Q: What does r2SCAN+rVV10 give for hexagonal Y6MnBi2 (space group P-62m)?
A: The Fermi-level DOS projected onto Y 4d orbitals (per eV per Y atom) is 0.38, the Fermi-level DOS projected onto Mn 3d orbitals (per eV per Mn atom) is 0.10, the Fermi-level DOS projected onto Bi 6s orbitals (per eV per Bi atom) is 0.002 and the Fermi-level DOS projected onto Bi 6p orbitals (per eV per Bi atom) is 0.040.

Q: What does r2SCAN give for tetragonal LaPdCuAl2 (space group P4/nmm)?
A: The Fermi-level DOS projected onto La 5d orbitals (per eV per La atom) is 1.17, the Fermi-level DOS projected onto La 4f orbitals (per eV per La atom) is 0.076, the Fermi-level DOS projected onto Pd 4d orbitals (per eV per Pd atom) is 0.31, the Fermi-level DOS projected onto Cu 3d orbitals (per eV per Cu atom) is 0.12 and the Fermi-level DOS projected onto Al 3p orbitals (per eV per Al atom) is 0.65.

Task: estimate the r2SCAN result for orthorhombic Y3Rh2Ga9 (space group Immm).
Answer: Fermi-level DOS projected onto Y 4d orbitals (per eV per Y atom) 0.43, Fermi-level DOS projected onto Rh 4d orbitals (per eV per Rh atom) 0.60, Fermi-level DOS projected onto Ga 4s orbitals (per eV per Ga atom) 0.020 and Fermi-level DOS projected onto Ga 4p orbitals (per eV per Ga atom) 0.18

Q: What does r2SCAN give for tetragonal Sc2ZrRh5B2 (space group P4/mbm)?
A: The Fermi-level DOS projected onto Sc 3d orbitals (per eV per Sc atom) is 0.14, the Fermi-level DOS projected onto Zr 4d orbitals (per eV per Zr atom) is 0.19, the Fermi-level DOS projected onto Rh 4d orbitals (per eV per Rh atom) is 0.20 and the Fermi-level DOS projected onto B 2p orbitals (per eV per B atom) is 0.11.

Q: What does r2SCAN give for tetragonal YSc5Zn4 (space group P4/mmm)?
A: The Fermi-level DOS projected onto Y 4d orbitals (per eV per Y atom) is 1.43, the Fermi-level DOS projected onto Sc 3d orbitals (per eV per Sc atom) is 1.16 and the Fermi-level DOS projected onto Zn 3d orbitals (per eV per Zn atom) is 0.019.

Task: estimate the r2SCAN+rVV10 result for tetragonal Zn2SnTe4 (space group P-42m).
Answer: Fermi-level DOS projected onto Zn 3d orbitals (per eV per Zn atom) 0.00, Fermi-level DOS projected onto Sn 5s orbitals (per eV per Sn atom) 0.001, Fermi-level DOS projected onto Sn 5p orbitals (per eV per Sn atom) 0.001, Fermi-level DOS projected onto Te 5s orbitals (per eV per Te atom) 0.00 and Fermi-level DOS projected onto Te 5p orbitals (per eV per Te atom) 0.008

Q: What does r2SCAN give for Fe2Co8Rh (space group C2/m)?
A: The Fermi-level DOS projected onto Fe 3d orbitals (per eV per Fe atom) is 0.56, the Fermi-level DOS projected onto Co 3d orbitals (per eV per Co atom) is 0.64 and the Fermi-level DOS projected onto Rh 4d orbitals (per eV per Rh atom) is 0.62.

Q: What does r2SCAN give for tetragonal Nb14VPt (space group P4/mmm)?
A: The Fermi-level DOS projected onto Nb 4d orbitals (per eV per Nb atom) is 0.76, the Fermi-level DOS projected onto V 3d orbitals (per eV per V atom) is 1.16 and the Fermi-level DOS projected onto Pt 5d orbitals (per eV per Pt atom) is 0.15.